[transition-state theory on HSE06-D3(BJ)//r²SCAN+rVV10] amorphous HfO2 with 6.7 OH per nm², carrying the product of Mo(cht)(CO)3 → Mo(cht)(CO)2* + CO, H2 adsorbed, 1.19 nm² cell (remark: not checked against measurements; one patch of a glass that a learned potential made; the precursor's own reaction is doubtful; the reference surface relaxed to a lower form): 150 °C rate constant for desorption as the intact molecule, as log10(k/s⁻¹) = 12.9, 250 °C rate constant for desorption as the intact molecule, as log10(k/s⁻¹) = 13.0, 350 °C rate constant for desorption as the intact molecule, as log10(k/s⁻¹) = 13.0, 450 °C rate constant for desorption as the intact molecule, as log10(k/s⁻¹) = 13.0